## WNi2 (10-10) surface (space group P6/mmm), d_slab = 3.5 Å
PBEsol results
work function: 5.0 eV

## Sc3S2 (0001) surface (space group R-3c), d_slab = 5.8 Å
PBEsol results
work function: 4.2 eV

## TiW3N4 (1 0 0) surface (space group Imm2), d_slab = 5.7 Å
HSE12s results
work function: 4.7 eV

## TaIr8 (space group I4/mmm), (100) surface, 8.2 Å film
PBEsol results
work function: 4.9 eV